Formula, System, Theory, Remark, Mn impurity moment [μB]
substitutional Mn on the Co sublattice at the Σ9 (221)[11̄0] symmetric tilt boundary in fluorite CoSi₂, 2.36 solute atoms per nm², DFT-PBEsol, "a lower, rearranged form isn't counted; the functionals differ on the solute's moment", 1.07
Mn substituting for Ti at the (113) twin boundary in C54 TiSi2, "1.4 solute atoms per nm², with a the shortest axis and c the longest", DFT-r2SCAN, the functionals differ on the solute's moment, 1.64